First-principles data

BaAgTaS4 in P21/m, No. 11
functional: r2SCAN+rVV10
formation enthalpy: -1.28 eV per atom